formula; system; method; remark; mean formation energy per adsorbate (1.8 per nm², against Mo(s), CH4(g) and H2(g)) [eV]
an adlayer of MoCp on Mo(110); 1.12 nm² cell; r2SCAN+rVV10//rev-vdW-DF2; "not checked against measurements; lies above a mixture of thinner and denser layers in rev-vdW-DF2"; 5.01